Relaxed structures from a DFT study of interstitial Zn at the Al core of the 30° Shockley partial in AlAs (F-43m)

They can include metastable forms and reference structures, such as a clean host or a free molecule. Learned potentials proposed many of the starting structures, and made any amorphous part.

The defect in the perfect supercell (Al288As288Zn), relaxed in r2SCAN:
577
Lattice="20.8685 -19.675 0 20.8685 19.675 0 0 0 16.0646" pbc="T T T"
As 20.869 -17.216 0
Al 23.188 -16.395 0
As 16.23 -13.938 -0.001
As 23.188 -13.936 -0.001
Al 18.549 -13.118 -0.001
Al 25.507 -13.116 -0.001
As 11.593 -10.656 0
As 18.548 -10.659 -0.001
Al 13.912 -9.837 0
Al 20.866 -9.839 -0.001
As 13.911 -7.379 0
As 20.863 -7.38 0
Al 9.277 -6.557 0
Al 16.229 -6.559 -0.001
Al 23.18 -6.559 -0.001
Al 30.139 -6.543 0.004
As 9.276 -4.098 0
As 16.23 -4.101 -0.001
As 23.179 -4.099 0
As 37.105 -4.108 0
Al 4.64 -3.278 0
Al 11.594 -3.279 -0.001
Al 18.548 -3.281 -0.001
Al 25.495 -3.278 0
Al 32.446 -3.28 0.005
As 4.639 -0.819 0
As 11.594 -0.82 0
As 18.55 -0.823 -0.001
As 25.503 -0.818 -0.001
As 39.419 -0.822 0
Al 0.001 0 0
Al 6.958 0.001 0
Al 13.913 -0.002 0
Al 20.868 -0.001 -0.001
Al 27.82 0.009 0.001
Al 34.78 -0.004 -0.002
As 6.957 2.46 0
As 13.914 2.457 0
As 20.869 2.458 0.001
As 27.822 2.467 0.001
Al 9.276 3.279 0
Al 16.234 3.273 0.002
Al 23.187 3.28 0
Al 30.141 3.285 0
Al 37.098 3.277 -0.001
As 9.277 5.739 -0.001
As 16.235 5.731 0.006
As 23.188 5.739 0.002
As 30.142 5.744 0.001
Al 11.598 6.556 0.002
Al 18.552 6.556 0.005
Al 25.506 6.56 0.001
Al 32.462 6.56 0
As 11.604 9.017 -0.001
As 18.552 9.017 0.006
As 25.507 9.019 0.002
Al 20.871 9.837 0.005
Al 27.825 9.84 0.001
As 20.877 12.297 0.006
As 27.827 12.299 0.001
Al 23.194 13.118 0.002
As 23.19 15.577 0.001
Al 18.554 16.393 0.002
Al 13.944 9.774 0.052
Al 16.301 13.109 0.053
As 14.053 12.198 0.236
Al 19.709 -16.397 2.007
As 19.709 -13.938 2.007
As 26.667 -13.935 2.007
Al 15.071 -13.118 2.007
Al 22.028 -13.117 2.007
As 15.07 -10.659 2.008
As 22.028 -10.658 2.006
As 28.988 -10.655 2.006
Al 10.434 -9.836 2.008
Al 17.389 -9.839 2.007
Al 24.347 -9.838 2.006
As 10.434 -7.377 2.008
As 17.387 -7.38 2.007
As 24.344 -7.378 2.005
As 31.311 -7.375 2.001
Al 12.753 -6.558 2.007
Al 19.704 -6.56 2.006
Al 26.663 -6.557 2.003
As 5.799 -4.097 2.008
As 12.752 -4.1 2.007
As 19.705 -4.101 2.007
As 26.66 -4.098 2.004
As 33.621 -4.107 2.002
Al 8.117 -3.278 2.008
Al 15.071 -3.281 2.007
Al 22.022 -3.279 2.007
Al 28.977 -3.274 2.004
Al 35.941 -3.284 2.004
As 1.162 -0.818 2.008
As 8.117 -0.819 2.008
As 15.072 -0.822 2.007
As 22.025 -0.82 2.007
As 28.981 -0.816 2.005
As 35.94 -0.824 2.006
Al 3.48 0.002 2.008
Al 10.435 -0.001 2.008
Al 17.391 -0.004 2.008
Al 24.343 0.002 2.006
Al 31.3 0.002 2.004
Al 38.259 -0.002 2.007
As 3.48 2.461 2.008
As 10.435 2.458 2.008
As 17.392 2.454 2.01
As 24.345 2.461 2.008
As 31.301 2.461 2.006
As 38.258 2.457 2.007
Al 5.798 3.281 2.008
Al 12.754 3.274 2.009
Al 19.71 3.277 2.01
Al 26.662 3.284 2.008
Al 33.621 3.279 2.006
As 12.757 5.732 2.01
As 19.712 5.736 2.012
As 26.664 5.743 2.009
As 33.621 5.738 2.007
Al 15.086 6.525 2.03
Al 8.118 6.56 2.007
Al 22.029 6.558 2.011
Al 28.982 6.563 2.008
As 22.031 9.017 2.012
As 28.984 9.022 2.009
Al 10.439 9.839 2.004
Al 17.407 9.827 2.026
Al 24.349 9.839 2.01
As 24.353 12.298 2.01
Al 19.746 13.116 2.031
Al 26.67 13.119 2.009
As 19.717 15.575 2.011
Al 22.034 16.398 2.01
Al 33.632 -6.565 2.084
As 15.1 8.971 2.052
As 17.444 12.287 2.053
As 20.869 -17.216 4.016
Al 23.188 -16.395 4.016
As 16.23 -13.938 4.015
As 23.188 -13.936 4.015
Al 18.549 -13.118 4.015
Al 25.507 -13.116 4.015
As 11.593 -10.656 4.016
As 18.549 -10.659 4.015
As 25.507 -10.657 4.014
Al 13.912 -9.838 4.015
Al 20.867 -9.839 4.014
Al 27.826 -9.836 4.013
As 13.911 -7.379 4.016
As 20.864 -7.38 4.013
As 27.824 -7.376 4.011
Al 9.277 -6.557 4.016
Al 16.228 -6.56 4.015
Al 23.181 -6.558 4.01
Al 30.144 -6.555 4.005
As 9.276 -4.098 4.016
As 16.228 -4.101 4.015
As 23.183 -4.099 4.013
As 30.139 -4.096 4.009
As 37.102 -4.102 4.013
Al 4.642 -3.277 4.017
Al 11.594 -3.28 4.016
Al 18.546 -3.281 4.015
Al 25.501 -3.277 4.011
Al 32.459 -3.28 4.005
As 4.64 -0.818 4.016
As 11.594 -0.821 4.016
As 18.549 -0.823 4.016
As 25.502 -0.818 4.013
As 32.459 -0.819 4.011
As 39.419 -0.821 4.016
Al 0.001 0 4.016
Al 6.958 0.001 4.016
Al 13.913 -0.005 4.016
Al 20.866 0 4.016
Al 27.82 0.003 4.012
Al 34.779 -0.001 4.014
As 6.958 2.461 4.016
As 13.915 2.453 4.016
As 20.868 2.459 4.018
As 27.822 2.463 4.014
As 34.78 2.458 4.014
Al 9.276 3.28 4.016
Al 16.237 3.262 4.024
Al 23.186 3.28 4.017
Al 30.14 3.285 4.011
Al 37.099 3.278 4.015
As 9.277 5.739 4.016
As 16.244 5.715 4.035
As 23.188 5.739 4.019
As 30.142 5.743 4.014
Al 18.557 6.55 4.025
Al 11.597 6.556 4.016
Al 25.505 6.562 4.017
Al 32.461 6.56 4.015
As 11.598 9.017 4.013
As 18.564 9.008 4.032
As 25.507 9.021 4.019
Al 13.921 9.826 4.034
Al 20.88 9.834 4.026
Al 27.825 9.841 4.017
As 20.895 12.293 4.035
As 27.827 12.3 4.018
Al 16.245 13.113 4.034
Al 23.206 13.118 4.025
As 23.194 15.577 4.017
Al 18.553 16.394 4.016
As 13.929 12.286 4.068
Al 19.709 -16.397 6.023
As 19.708 -13.937 6.023
As 26.666 -13.936 6.023
Al 15.071 -13.116 6.023
Al 22.027 -13.118 6.023
As 15.071 -10.658 6.023
As 22.026 -10.659 6.022
As 28.985 -10.656 6.022
Al 10.435 -9.836 6.024
Al 17.389 -9.839 6.023
Al 24.343 -9.838 6.02
As 10.435 -7.377 6.025
As 17.387 -7.38 6.022
As 24.337 -7.379 6.017
As 31.304 -7.377 6.009
Al 12.753 -6.559 6.024
Al 19.704 -6.56 6.021
Al 26.653 -6.555 6.013
Al 33.623 -6.559 6.043
As 5.8 -4.097 6.025
As 12.752 -4.1 6.024
As 19.705 -4.101 6.022
As 26.661 -4.096 6.017
As 33.621 -4.101 6.009
Al 8.118 -3.278 6.025
Al 15.071 -3.281 6.024
Al 22.022 -3.279 6.02
Al 28.981 -3.277 6.02
Al 35.94 -3.28 6.02
As 1.162 -0.819 6.024
As 8.117 -0.819 6.024
As 15.072 -0.823 6.025
As 22.026 -0.82 6.023
As 28.98 -0.817 6.018
As 35.939 -0.821 6.022
Al 3.48 0.001 6.024
Al 10.435 -0.001 6.024
Al 17.392 -0.007 6.027
Al 24.343 0.002 6.021
Al 31.295 0.011 6.014
Al 38.259 -0.001 6.024
As 17.395 2.449 6.033
As 3.479 2.46 6.023
As 10.435 2.458 6.024
As 24.345 2.461 6.024
As 31.299 2.468 6.018
As 38.259 2.458 6.023
Al 5.798 3.28 6.024
Al 12.755 3.274 6.023
Al 19.711 3.275 6.029
Al 26.662 3.285 6.021
Al 33.62 3.282 6.021
As 12.757 5.732 6.022
As 19.714 5.734 6.034
As 26.664 5.743 6.024
As 33.621 5.741 6.022
Al 15.078 6.547 6.032
Al 8.117 6.559 6.023
Al 22.032 6.557 6.03
Al 28.983 6.563 6.022
As 15.082 9.005 6.037
As 22.034 9.015 6.034
As 28.984 9.022 6.024
Al 10.436 9.838 6.02
Al 17.398 9.833 6.034
Al 24.351 9.839 6.029
As 17.406 12.292 6.038
As 24.357 12.297 6.033
Al 19.722 13.116 6.033
Al 26.673 13.119 6.028
As 19.717 15.575 6.022
Al 22.034 16.397 6.024
As 20.869 -17.216 8.031
Al 23.188 -16.396 8.031
As 16.231 -13.935 8.031
As 23.186 -13.937 8.031
Al 18.549 -13.117 8.031
Al 25.504 -13.118 8.03
As 11.594 -10.655 8.032
As 18.548 -10.658 8.031
As 25.502 -10.658 8.029
Al 13.912 -9.837 8.032
Al 20.866 -9.839 8.03
Al 27.82 -9.837 8.027
As 13.912 -7.378 8.032
As 20.861 -7.38 8.028
As 27.803 -7.377 8.021
Al 9.278 -6.557 8.034
Al 16.23 -6.56 8.031
Al 23.177 -6.559 8.025
Al 30.118 -6.563 7.996
As 9.276 -4.098 8.033
As 16.23 -4.101 8.032
As 23.178 -4.099 8.026
As 30.141 -4.097 8.027
As 37.112 -4.101 8.021
Al 4.64 -3.278 8.033
Al 11.594 -3.279 8.032
Al 18.549 -3.283 8.032
Al 25.494 -3.278 8.021
Al 32.458 -3.254 7.996
As 4.638 -0.819 8.032
As 11.594 -0.82 8.032
As 18.551 -0.825 8.035
As 25.503 -0.818 8.028
As 32.454 -0.8 8.022
As 39.42 -0.82 8.032
Al 0.001 0 8.031
Al 6.957 0 8.032
Al 13.913 -0.002 8.033
Al 20.868 -0.002 8.033
Al 27.82 0.01 8.021
Al 34.779 0.005 8.028
As 6.957 2.459 8.031
As 13.914 2.457 8.033
As 20.87 2.457 8.036
As 27.821 2.468 8.027
As 34.78 2.464 8.029
Al 9.275 3.278 8.031
Al 16.233 3.274 8.037
Al 23.188 3.279 8.034
Al 30.14 3.289 8.026
Al 37.099 3.281 8.031
As 9.276 5.737 8.031
As 16.235 5.733 8.042
As 23.19 5.738 8.037
As 30.142 5.746 8.03
Al 11.598 6.55 8.029
Al 18.553 6.556 8.039
Al 25.507 6.56 8.034
Al 32.462 6.561 8.031
As 11.6 9.007 8.021
As 18.553 9.016 8.044
As 25.509 9.019 8.037
Al 13.918 9.827 8.038
Al 20.872 9.836 8.04
Al 27.827 9.84 8.034
As 13.929 12.285 8.028
As 20.875 12.296 8.042
As 27.829 12.298 8.036
Al 16.243 13.115 8.038
Al 23.193 13.117 8.038
As 23.19 15.577 8.034
Al 18.559 16.395 8.029
Al 19.711 -16.394 10.039
As 19.709 -13.936 10.039
As 26.661 -13.941 10.039
Al 15.072 -13.115 10.04
Al 22.027 -13.117 10.039
As 15.072 -10.657 10.04
As 22.025 -10.659 10.039
As 28.97 -10.667 10.037
Al 10.436 -9.836 10.041
Al 17.39 -9.838 10.04
Al 24.343 -9.84 10.037
As 10.436 -7.377 10.041
As 17.389 -7.379 10.04
As 24.329 -7.381 10.033
As 31.269 -7.408 9.988
Al 12.754 -6.558 10.04
Al 19.706 -6.56 10.039
Al 26.641 -6.558 10.025
Al 33.604 -6.546 9.997
As 5.798 -4.098 10.041
As 12.753 -4.099 10.04
As 19.707 -4.102 10.04
As 26.647 -4.1 10.028
As 33.639 -4.057 9.988
Al 8.117 -3.279 10.041
Al 15.072 -3.28 10.04
Al 22.024 -3.28 10.038
Al 28.953 -3.257 10.017
Al 35.954 -3.256 10.012
As 1.16 -0.82 10.04
As 8.116 -0.819 10.04
As 15.072 -0.821 10.041
As 22.028 -0.821 10.04
As 28.979 -0.802 10.028
As 35.945 -0.803 10.037
Al 3.478 -0.001 10.04
Al 10.435 0 10.04
Al 17.391 -0.003 10.042
Al 24.346 0 10.038
Al 31.294 0.022 10.026
Al 38.264 0.007 10.04
As 3.477 2.458 10.04
As 10.435 2.459 10.04
As 17.392 2.456 10.044
As 24.347 2.459 10.041
As 31.299 2.476 10.034
As 38.261 2.465 10.039
Al 5.795 3.276 10.039
Al 12.754 3.276 10.041
Al 19.71 3.278 10.043
Al 26.664 3.283 10.039
Al 33.622 3.284 10.038
As 12.755 5.735 10.04
As 19.712 5.737 10.047
As 26.666 5.741 10.042
As 33.622 5.742 10.039
Al 8.11 6.551 10.039
Al 15.073 6.555 10.047
Al 22.03 6.558 10.045
Al 28.984 6.562 10.04
As 22.03 9.017 10.047
As 28.985 9.02 10.042
Al 10.417 9.817 10.012
Al 24.349 9.838 10.044
As 24.35 12.298 10.045
Al 19.713 13.117 10.047
Al 26.668 13.118 10.043
As 19.712 15.576 10.041
Al 22.031 16.396 10.041
As 15.073 9.016 10.051
Al 17.391 9.837 10.051
As 17.393 12.297 10.051
As 20.868 -17.216 12.048
Al 23.187 -16.398 12.048
As 16.232 -13.934 12.048
As 23.185 -13.939 12.048
Al 18.55 -13.116 12.048
Al 25.503 -13.121 12.047
As 11.594 -10.656 12.049
As 18.549 -10.657 12.048
As 25.499 -10.663 12.047
Al 13.913 -9.837 12.048
Al 20.867 -9.839 12.047
Al 27.815 -9.846 12.046
As 13.912 -7.378 12.048
As 20.864 -7.38 12.047
As 27.78 -7.388 12.039
Al 9.277 -6.557 12.049
Al 16.23 -6.559 12.048
Al 23.181 -6.559 12.046
Al 30.087 -6.554 12.005
As 9.276 -4.098 12.049
As 16.23 -4.1 12.048
As 23.182 -4.1 12.046
As 30.091 -4.062 12.035
As 37.098 -4.09 12.032
Al 4.639 -3.278 12.049
Al 11.594 -3.279 12.048
Al 18.549 -3.281 12.048
Al 25.5 -3.279 12.043
Al 32.439 -3.231 12.004
As 4.638 -0.819 12.048
As 11.594 -0.82 12.048
As 18.551 -0.823 12.049
As 25.505 -0.819 12.046
As 32.456 -0.776 12.039
As 39.419 -0.819 12.048
Al 0.001 0 12.048
Al 6.957 0 12.048
Al 13.913 -0.002 12.048
Al 20.869 -0.001 12.048
Al 27.822 0.005 12.043
Al 34.785 0.011 12.046
As 6.956 2.459 12.048
As 13.914 2.458 12.049
As 27.823 2.464 12.047
As 34.783 2.468 12.047
Al 9.275 3.278 12.048
Al 23.188 3.279 12.049
Al 30.141 3.285 12.047
Al 37.102 3.283 12.048
As 9.275 5.737 12.047
As 30.143 5.743 12.049
Al 11.594 6.554 12.047
Al 25.506 6.56 12.05
Al 32.462 6.56 12.048
As 11.585 9.016 12.031
Al 27.826 9.839 12.05
As 27.827 12.298 12.05
As 23.189 15.576 12.05
Al 18.553 16.397 12.047
As 20.87 2.458 12.05
Al 16.233 3.276 12.051
As 16.233 5.736 12.055
As 23.189 5.738 12.052
Al 18.551 6.557 12.054
As 18.551 9.017 12.057
As 25.508 9.019 12.051
Al 13.904 9.822 12.058
Al 20.87 9.838 12.054
As 13.927 12.287 12.067
As 20.872 12.297 12.055
Al 16.243 13.13 12.058
Al 23.19 13.117 12.052
Al 32.668 -5.885 12.425
Al 28.952 -3.256 14.05
Al 35.958 -3.281 14.048
Al 10.443 9.822 14.048
Al 19.709 -16.397 14.056
As 19.708 -13.938 14.056
As 26.666 -13.936 14.056
Al 15.072 -13.116 14.056
Al 22.027 -13.118 14.056
As 15.071 -10.657 14.056
As 22.026 -10.659 14.056
As 28.986 -10.655 14.053
Al 10.435 -9.836 14.057
Al 17.39 -9.838 14.056
Al 24.343 -9.839 14.055
As 10.435 -7.377 14.057
As 17.389 -7.379 14.056
As 24.337 -7.38 14.056
As 31.302 -7.387 14.068
Al 12.753 -6.558 14.056
Al 19.706 -6.56 14.056
Al 26.651 -6.558 14.058
As 5.799 -4.098 14.057
As 12.753 -4.099 14.056
As 19.707 -4.101 14.055
As 26.648 -4.1 14.056
As 33.63 -4.094 14.069
Al 8.117 -3.278 14.056
Al 15.072 -3.28 14.056
Al 22.024 -3.28 14.054
As 1.161 -0.819 14.057
As 8.116 -0.819 14.056
As 15.072 -0.821 14.056
As 22.027 -0.821 14.056
As 28.979 -0.803 14.057
As 35.939 -0.822 14.054
Al 3.479 0.001 14.057
Al 10.435 0 14.056
Al 17.391 -0.003 14.056
Al 24.346 0 14.055
Al 31.298 0.013 14.058
Al 38.259 -0.001 14.056
As 3.479 2.46 14.056
As 10.435 2.459 14.056
As 17.392 2.456 14.058
As 24.346 2.46 14.057
As 31.3 2.469 14.057
As 38.259 2.458 14.056
Al 5.798 3.279 14.056
Al 12.754 3.278 14.057
Al 19.71 3.278 14.058
Al 26.664 3.283 14.055
Al 33.621 3.282 14.056
As 12.754 5.737 14.056
As 19.711 5.737 14.061
As 26.665 5.741 14.058
As 33.621 5.741 14.057
Al 8.117 6.558 14.055
Al 15.074 6.554 14.063
Al 22.029 6.558 14.059
Al 28.984 6.562 14.057
As 15.071 9.014 14.069
As 22.03 9.018 14.061
As 28.985 9.02 14.058
Al 17.39 9.838 14.064
Al 24.348 9.839 14.059
As 17.394 12.299 14.069
As 24.351 12.298 14.059
Al 19.714 13.117 14.064
Al 26.668 13.118 14.057
As 19.711 15.576 14.056
Al 22.03 16.396 14.057
Zn 33.836 -6.706 14.409
As 25.508 -10.656 16.062
Al 27.828 -9.836 16.062
As 27.825 -7.376 16.059
As 30.128 -4.088 16.051
As 32.46 -0.821 16.06
As 34.78 2.456 16.063
